According to QSGW with the vertex, antifluorite Na₂Se (geometry optimized at the r²SCAN+rVV10 level) has a calculated band gap of 4.56 eV.